According to r2SCAN meta-GGA, a cubic LuPt$_2$(111) slab (Fd-3m) has a surface energy of 1.74 J/m2.
According to PBE0, cubic Cs$_2$LiAlF$_6$ (Fm-3m) has a formation energy of -3.24 eV/atom.
At the r2SCAN meta-GGA level, hexagonal BaAgSn (P6$_3$/mmc) shows a largest atomic moment of 0.05 μB, a magnetisation of 0.03 T and a size of the spin polarisation at Fermi level of 61 %.
According to r2SCAN meta-GGA, rhombohedral Ba$_3$V$_2$S$_8$ (R-3m) has a density of 3.74 g/cm³, an energy above competing phases of -19 meV/atom and a cohesive energy of 4.71 eV/atom.
At the HSE06 hybrid DFT level, TlNbOBr4 (C2) shows a theoretical least direct gap of 2.10 eV.
According to r2SCAN meta-GGA, rhombohedral Ni$_2$CrTiO$_6$ (R3) has a density of 5.37 g/cm³, an energy above competing phases of 22 meV/atom and a cohesive energy of 5.56 eV/atom.
At the r2SCAN meta-GGA level, orthorhombic La$_3$Au$_4$Sn$_4$ (Immm) shows a bulk modulus of 83 GPa.
According to r2SCAN meta-GGA, cubic MgCrF$_3$ (Pm-3m) has a density of 3.69 g/cm³, a cohesive energy of 4.24 eV/atom and a states at Fermi level of 0.299 per eV per atom.
According to r2SCAN+rVV10, cubic Pb$_2$NiMoO$_6$ (Fm-3m) has a formation energy of -1.65 eV/atom.
At the r2SCAN+rVV10 level, trigonal YCoI (P-3m1) shows a formation energy of -0.86 eV/atom.
According to r2SCAN meta-GGA, triclinic Li$_6$ReO$_6$ (P-1) has a volume of 9.3 Å³/atom.
According to r2SCAN+rVV10, Cs2BeSiO4 (Cmc21) has a density of 4.65 g/cm³, an energy above competing phases of 5 meV/atom and a cohesive energy of 5.37 eV/atom.